Computed values

When an O atom (bonded to 3 In and 1 Ga; 2.42 Å from the defect) at interstitial H (charge +1; as a hydroxyl; nearest metals In at 2.6 Å, Ga at 2.6 Å, In at 2.7 Å, In at 2.8 Å and In at 3.5 Å) in In-Ga-O in the amorphous phase (In:Ga at. ratio 2:1) is calculated with HSE06 on r2SCAN geometries (remark: such values missed their lab check; a learned potential made the glass), the C_Q (e²qQ/h) of ¹⁷O is 2.05 MHz.